Computed values

HSE06 at r²SCAN's lattice gives a defect pair of a Be-on-Ga substitution and a Be-on-Ga substitution in wurtzite gallium mononitride (No. 186) (q = -1, point group Cs) a mean distance from Be to 3 N neighbours (for the defect's Be with the shorter distance to its nearest N) of 1.713 Å and a mean distance from Be to 4 N neighbours (for the defect's Be with the longer distance to its nearest N) of 1.806 Å.